crystal & system & functional & remark & segregation energy from a substitutional site in bulk Rh (negative if bound) [eV] \\
\hline
Cl-doped Σ9 (221)[1$\bar{1}$0] symmetric tilt grain boundary of fcc Rh & substitutional at a Rh site 1.1 Å from the GB plane, one solute per 0.87 nm² & DFT-r2SCAN & this method missed its lab check & -0.99 \\